{"formula": "Sr2CaIrO6", "sg": "P21/c, #14", "xc": "r²SCAN", "electric field gradient V_zz at Ir [×10²¹ V/m²]": -1.60, "(V_xx − V_yy)/V_zz at the Ir site": 0.88, "magnitude of C_Q(Ir) [MHz]": 31.6, "highest nuclear quadrupole resonance frequency of iridium [MHz]": 17.7}
{"formula": "PtAgZn2", "sg": "P4/mmm, #123", "xc": "r²SCAN", "electric field gradient V_zz at Pt [×10²¹ V/m²]": 13.5, "(V_xx − V_yy)/V_zz at the Pt site": 0.00}
{"formula": "Ti3Au2Zn4", "sg": "C2/m, #12", "xc": "r²SCAN", "electric field gradient V_zz at Au [×10²¹ V/m²]": 21.1, "(V_xx − V_yy)/V_zz at the Au site": 0.11, "magnitude of C_Q(Au) [MHz]": 279, "highest nuclear quadrupole resonance frequency of gold [MHz]": 140}
{"formula": "Mg3IrGa3", "sg": "C2/m, #12", "xc": "r²SCAN", "electric field gradient V_zz at Ir [×10²¹ V/m²]": -17.7, "(V_xx − V_yy)/V_zz at the Ir site": 0.34, "magnitude of C_Q(Ir) [MHz]": 349, "highest nuclear quadrupole resonance frequency of iridium [MHz]": 178}